{"compound": "Hf2Nb2WC5", "space_group": "R3m", "system": "Si substituting for C (next to 6 Hf), 1 in 20", "method": "GGA-PBEsol", "energy of substitution [eV]": 3.71}
{"compound": "TiNb2V", "space_group": "F-43m", "system": "(110) slab, thickness t = 4.5 Å", "method": "BEEF-vdW", "remark": "doubtful", "work function Φ [eV]": 4.49}
{"compound": "CoPt3", "space_group": "Pm-3m", "system": "Zn substitutional on Co, 1/8 substitution", "method": "GGA-PBEsol", "D(E) averaged from about 0.4 eV below to about 0.4 eV above E_F [states/eV per atom]": 1.250, "spin polarization around the Fermi energy [%]": -41.26, "maximum atom-resolved spin moment [μ_B]": 1.964}
{"compound": "Cd2MnNbO6", "space_group": "C2", "method": "GGA-PBEsol", "remark": "not the ground state", "formation energy from the elements [eV atom⁻¹]": -1.79}
{"compound": "YNbN2O", "space_group": "Ima2", "method": "DD-r²SCANH", "calculated band gap [eV]": 2.10}
{"compound": "hexagonal ZrO", "space_group": "P-62m", "system": "(10-10) slab, thickness t = 7.6 Å", "method": "GGA-PBEsol", "D(E) averaged from about 0.2 eV below to about 0.2 eV above E_F [states/eV per atom]": 0.591}
{"compound": "Rh4Co6NiRu", "space_group": "P-1", "method": "GGA-PBEsol", "bulk modulus B_0 [GPa]": 248}
{"compound": "Mg2GeSi2O8", "space_group": "C2/m", "method": "HSE06 hybrid DFT", "calculated band gap [eV]": 5.26}